DFT results

Compound & Space group & Method & States at Fermi level with spin-orbit coupling [per eV per atom] \\
\hline
Sr$_2$AgAuP$_2$ & P$\bar{6}$m2 & r²SCAN & 0.011 \\
La$_2$PdAu$_3$Ge$_4$ & P4mm & r²SCAN & 0.38 \\
Ta$_{10}$TeSe$_3$ & P4mm & r2SCAN+rVV10 & 0.63 \\
CaMn$_2$SbO$_4$ & C2/c & r2SCAN+U & 0.05 \\